{"compound": "Cu7BiO12", "space_group": "#204", "system": "neutral hydrogen at an interstitial site (H_i), 40-atom supercell, elemental reference states", "method": "HSE06", "remark": "doubtful: it includes the strain energy of another functional's geometry", "formation energy E_f [eV]": -1.13}
{"compound": "Cs2NaLuAt6", "space_group": "#225", "system": "neutral sodium antisite on the astatine site (Na_At), 30-atom supercell, elemental reference states", "method": "PET-MAD-S 1.6 (machine-learned potential)", "formation energy E_f [eV]": 1.30}
{"compound": "Mo3ReS4Se4", "space_group": "#25", "system": "neutral selenium vacancy defect (Vac_Se) (next to 3 Mo), 24-atom supercell, elemental reference states", "method": "rVV10", "formation energy E_f [eV]": 2.68}
{"compound": "Sn2GeSi5", "space_group": "Cmm2", "system": "neutral Sn-on-Ge antisite, 32-atom cell, from the pure elements", "method": "PET-OMat-S (machine-learned potential)", "formation energy E_f [eV]": 0.36}
{"compound": "LaHfAu2Ga2", "space_group": "#38", "system": "neutral gallium vacancy defect (Vac_Ga), 24-atom supercell, elemental reference states", "method": "AM05", "remark": "doubtful: it includes the strain energy of another functional's geometry", "formation energy E_f [eV]": 2.49}
{"compound": "MnAu5In", "space_group": "#123", "system": "neutral manganese vacancy defect (Vac_Mn), 28-atom supercell, elemental reference states", "method": "PET-OMat-S (machine-learned potential)", "formation energy E_f [eV]": 0.34}
{"compound": "NaGaGeO4", "space_group": "I-4", "system": "neutral Ge vacancy, 35-atom cell, from the pure elements", "method": "HSE06", "formation energy E_f [eV]": 11.70}
{"compound": "In3AlP2As2", "space_group": "#5", "system": "neutral aluminum antisite on the arsenic site (Al_As), 32-atom supercell, elemental reference states", "method": "r2SCAN+D3(BJ)-ATM", "remark": "doubtful", "formation energy E_f [eV]": 3.06}
{"compound": "CsLiCdO2", "space_group": "#12", "system": "neutral cadmium vacancy defect (Vac_Cd), 30-atom supercell, elemental reference states", "method": "vdW-DF-cx", "remark": "doubtful: it includes the strain energy of another functional's geometry", "formation energy E_f [eV]": 4.04}
{"compound": "InSb2O4Br", "space_group": "#123", "system": "neutral antimony antisite on the indium site (Sb_In), 32-atom supercell, elemental reference states", "method": "r²SCAN", "formation energy E_f [eV]": 2.48}
{"compound": "TaFeAs", "space_group": "#62", "system": "neutral iron vacancy defect (Vac_Fe), 24-atom supercell, elemental reference states", "method": "r²SCAN", "formation energy E_f [eV]": 0.05}
{"compound": "Co3Ni4Al7", "space_group": "#6", "system": "neutral carbon at an interstitial site (C_i), 28-atom supercell, elemental reference states", "method": "SOGGA", "remark": "doubtful: it includes the strain energy of another functional's geometry", "formation energy E_f [eV]": 2.86}
{"compound": "La2IrIn8", "space_group": "#123", "system": "neutral indium antisite on the lanthanum site (In_La), 33-atom supercell, elemental reference states", "method": "HSE06", "remark": "doubtful: it includes the strain energy of another functional's geometry", "formation energy E_f [eV]": 3.23}
{"compound": "TlIrCrO6", "space_group": "P312", "system": "neutral F interstitial, 27-atom cell, from the pure elements", "method": "LDA", "remark": "doubtful: it includes the strain energy of another functional's geometry", "formation energy E_f [eV]": -0.13}
{"compound": "W4MoSi10", "space_group": "#71", "system": "neutral silicon vacancy defect (Vac_Si) (next to 1 Mo, 5 Si and 4 W), 30-atom supercell, elemental reference states", "method": "PBEsol", "formation energy E_f [eV]": 2.92}
{"compound": "Cs3Li3As2", "space_group": "R-3m", "system": "neutral Cs vacancy (18-fold site), 32-atom cell, from the pure elements", "method": "r2SCAN+rVV10", "remark": "doubtful: it includes the strain energy of another functional's geometry", "formation energy E_f [eV]": 1.99}
{"compound": "Hf4ZrTiN6", "space_group": "P3", "system": "neutral Zr-on-Hf antisite (site 2 of 2), 36-atom cell, from the pure elements", "method": "r²SCAN", "formation energy E_f [eV]": -0.03}
{"compound": "GeSi11C2", "space_group": "Cm", "system": "neutral Si vacancy (site 11 of 11), 28-atom cell, from the pure elements", "method": "SevenNet-l3i5 (machine-learned potential)", "formation energy E_f [eV]": 2.05}
{"compound": "Co3Pt", "space_group": "#139", "system": "neutral platinum vacancy defect (Vac_Pt), 32-atom supercell, Co-rich conditions", "method": "PBEsol", "remark": "doubtful: it relaxed to a cell whose proportions differ from the given one's by over 8%", "formation energy E_f [eV]": 2.41}
{"compound": "Pd7Au6Sn3", "space_group": "#123", "system": "neutral tin vacancy defect (Vac_Sn) (next to 12 Pd), 32-atom supercell, elemental reference states", "method": "PBEsol", "formation energy E_f [eV]": 3.23}
{"compound": "Ba2MgPd4Sb3", "space_group": "#115", "system": "neutral antimony antisite on the palladium site (Sb_Pd) (site 1 of 3), 40-atom supercell, elemental reference states", "method": "HSE06", "remark": "doubtful: it includes the strain energy of another functional's geometry", "formation energy E_f [eV]": 1.59}
{"compound": "B2 CoFe", "space_group": "Pm-3m", "system": "neutral Fe-on-Co antisite, 32-atom cell, Fe-rich", "method": "r²SCAN", "formation energy E_f [eV]": -0.26}
{"compound": "Mo6MnTe6", "space_group": "C2/m", "system": "neutral O interstitial, 26-atom cell, from the pure elements", "method": "r2SCAN+rVV10", "remark": "not the ground state", "formation energy E_f [eV]": -0.35}
{"compound": "In4GaAlSb6", "space_group": "P3m1", "system": "neutral Sb vacancy (site 4 of 6), 36-atom cell, from the pure elements", "method": "PBEsol", "remark": "doubtful", "formation energy E_f [eV]": 2.35}